First-principles data

Mo3Al [Pm-3n], Os on Mo's site | r2SCAN | net Bader charge of osmium: -1.99 e | μ(Os): 0 Bohr magnetons | relaxation volume ΔV$_{rel}$: -1.6 Å^3 | minimum Os-Mo distance: 2.50 Å | minimum Os-Al distance: 2.75 Å
Nb2N [P-31m], Os on N's site, the lowest of the inequivalent sites | r2SCAN | net Bader charge of osmium: -1.82 e | μ(Os): 0 Bohr magnetons | relaxation volume ΔV$_{rel}$: 16.6 Å^3 | minimum Os-Nb distance: 2.33 Å